Computed values

* kieserite-type MnSeO$_{4}$·H$_{2}$O: r²SCAN+U energy above hull 22 meV/atom, density 3.45 g/cm³; vs measured: density = 3.48 g/cm³ (kieserite type, X-ray density)
* InMn$_{3}$Sb$_{5}$ [P6/mmm]: r2SCAN (remark: elastically unstable) density 6.70 g/cm³
* Mo$_{6}$MgTe$_{6}$ [C2/m]: r²SCAN+rVV10 plasma frequency 1.67 eV, rms Fermi velocity 3.92 ×10⁵ m/s, resistivity times mean free path 94.6 ×10⁻¹⁶ Ω m², lowest plasma frequency 0.32 eV, highest plasma frequency 2.83 eV, resistivity times mean free path along best axis 35.7 ×10⁻¹⁶ Ω m²
* Pb$_{3}$Tl$_{2}$Br$_{8}$ [C2/m]: r²SCAN+rVV10 electrons per atom (filled shells, Br 4p) 5.4, band centre from the valence band top (filled shells, Br 4p) -1.79 eV
* Sn$_{3}$Rh$_{4}$Sr$_{2}$Sb [P$\bar{4}$m2]: r2SCAN volume 22.2 Å³ per atom
* Rh$_{2}$SrBaSi$_{2}$ [P4mm]: r²SCAN+rVV10 field gradient Vzz (Ba) -10.3 ×10²¹ V/m², field gradient's asymmetry (Ba) 0.00, quadrupole coupling size (Ba) 59.0 MHz, highest NQR line (Ba) 29.5 MHz, field gradient Vzz (Sr) -4.23 ×10²¹ V/m², field gradient's asymmetry (Sr) 0.00
* Bi$_{4}$AgRh$_{3}$Ba$_{2}$ [P$\bar{4}$m2]: r²SCAN+rVV10 calculated band gap 0.00 eV
* Au$_{9}$CuMg$_{2}$ [P4/mmm]: r2SCAN resistivity times mean free path along worst axis 10.3 ×10⁻¹⁶ Ω m²
* AlNi$_{2}$Ti$_{5}$Zr$_{2}$ [P4/mbm]: r2SCAN calculated band gap 0.00 eV
* RbCuAuCl6 [P1]: r²SCAN+rVV10 magnetic moment 0.11 μB per atom
* AuLaTeS [R$\bar{3}$m]: r²SCAN+rVV10 states at Fermi level with spin-orbit coupling 0.013 per eV per atom
* BaNp2F11 [Ibam]: r2SCAN formation energy -3.88 eV per atom
* Al$_{6}$Ga$_{12}$Pd [R$\bar{3}$]: r2SCAN field gradient Vzz (Pd) 1.74 ×10²¹ V/m², field gradient's asymmetry (Pd) 0.00, quadrupole coupling size (Pd) 27.7 MHz, highest NQR line (Pd) 8.32 MHz, field gradient Vzz (Al) 1.52 ×10²¹ V/m², field gradient's asymmetry (Al) 0.62
* MoNaFr$_{2}$Cl$_{6}$ [Fm$\bar{3}$m]: r²SCAN+U+rVV10 calculated least direct gap 3.48 eV, calculated band gap with spin-orbit coupling 3.48 eV
* Zr2VPt9 [P4/mmm]: r2SCAN magnetic moment 0.14 μB per atom
* LiNa$_{3}$TeO$_{5}$ [P$\bar{1}$]: r2SCAN shear modulus 43.3 GPa, Young's modulus 106 GPa, Poisson ratio 0.23, density 4.03 g/cm³, hydrostatic bulk modulus 58.1 GPa, universal anisotropy index 1.5